Calculated properties

## GdPS (Pnma), (101) surface, ending in Gd over Gd and S
r²SCAN results
μ_loc (topmost Gd atoms): 6.96 μB

## BiPdYb (110) surface (F4̄3m, No. 216), BiPdYb termination above BiPdYb
r2SCAN+rVV10 results
μ_loc (topmost Yb atoms): 0.26 μB

## RhAgF₆ (010) surface (P1̄, No. 2), F termination above 2 F
r²SCAN results
μ_loc (topmost Rh atoms): 0.71 μB
μ_loc (topmost Ag atoms): 0.42 μB

## V₂Cu₂O₇ (001) surface (P1̄, No. 2), half a plane of Cu termination above O, 2 O and V
r²SCAN results
μ_loc (topmost Cu atoms): 0.58 μB

## Fe₂GdSi₂ (101) surface (I4/mmm, No. 139), half a plane of Gd termination above Fe
r²SCAN results
μ_loc (topmost Gd atoms): 7.08 μB

## CuLi₂O₂ (100) surface (C2/m, No. 12), Li termination above O
r²SCAN results
μ_loc (topmost Cu atoms): 0.63 μB

## IrCo₃Sc₂ (0001) surface (R3̄m, No. 166), half a plane of Ir termination above Sc
r²SCAN results
μ_loc (topmost Co atoms): 1.75 μB

## MnGd₃I₃ (001) surface (P2₁/m, No. 11), I termination above I and Gd
r2SCAN+rVV10 results
μ_loc (topmost Gd atoms): 7.41 μB
μ_loc (topmost Mn atoms): 3.47 μB

## cavoite (V₃CaO₇), (110) facet, O termination above V
r2SCAN+U results
μ_loc (topmost V atoms): 1.20 μB

## MnCs₃F₇ (100) surface (P4/mbm, No. 127), Cs termination above F
r2SCAN+U results
μ_loc (topmost Mn atoms): 2.49 μB

## CuEuP (0001) surface (P6₃/mmc, No. 194), half a plane of Eu termination above CuP
r²SCAN results
μ_loc (topmost Eu atoms): 6.88 μB

## huanghoite-(Ce) (BaCeC₂O₆F), (0001) facet, half a plane of Ba termination above F
r2SCAN+U results
μ_loc (topmost Ce atoms): 0.95 μB

## Ce₃CI₅ (011) surface (P1̄, No. 2), I termination above I, I, Ce, Ce and CeI
r²SCAN results
μ_loc (topmost Ce atoms): 1.14 μB

## C₁₆H₂₆Cu₂N₄O₁₂ (101̄) surface (P1̄, No. 2), H (out of CH₃O₂) termination above H (out of H₂O), CH (out of CH₂O), H, C, H, 2 H, H, O, HO (out of CH₂O), C, HO (out of H₂O), C₃N, CH₂O₂ (out of CH₃O₂) and O
r2SCAN+rVV10 results
μ_loc (topmost Cu atoms): 0.67 μB

## MnAg₆F₁₂ (112̄0) surface (R3̄, No. 148), AgF termination above AgF and F
r²SCAN results
μ_loc (topmost Mn atoms): 2.46 μB

## CuSrF₄ (001) surface (I4/mcm, No. 140), half a plane of Cu termination above 2 F
r²SCAN results
μ_loc (topmost Cu atoms): 0.74 μB